SevenNet-l3i5 (machine-learned potential) gives Y<sub>2</sub>NOCl (space group No. 156) a formation energy of -2.50 eV/atom. hybrid DFT (HSE06) predicts that ScPdNiGa (space group No. 186) (remark: doubtful: it includes the strain energy of another functional's geometry) has a formation energy of -0.79 eV/atom.